Computed values

sodium antimony hexafluoride (space group Fm-3m) by GW (G0W0@PBE) -> calculated band-gap energy 10.0 eV
K2O (space group Fm-3m) by DFT-PBEsol -> bulk elastic modulus 31 GPa
Ag2 Ge1 Mg1 S4 (space group I-4) by PET-MAD-S 1.6 (machine-learned potential) -> bulk elastic modulus 55 GPa
Al5 P4 Sb1 (space group Imm2) by DFT-PBE -> calculated minimum vertical band gap 0.577 eV
Ga2 In1 O6 Sc1 (space group P3m1), +0.5% biaxial strain parallel to (0001) by DFT-PBEsol -> average electron effective mass 0.23 m_e
Zr4Co2In5 (space group P2/m), +3% biaxial strain in the (001) plane by DFT-PBEsol -> density of states N(E) averaged over approximately EF ± 0.4 eV 0.562 states/eV per atom, E_strain 17.00 meV/atom, direction-averaged in-plane stress σip (positive for tension) 4.700 GPa
Ge4 Ni1 Pd2 Pt1 (space group Pm), +0.5% biaxial strain parallel to (001) by AM05 -> density of states N(E) averaged over approximately EF ± 0.2 eV 0.314 states/eV per atom
Hg2 Mg5 O7 (space group R-3m) by optB88-vdW (remark: doubtful: it includes the strain energy of another functional's geometry) -> heat of formation -2.3 eV per atom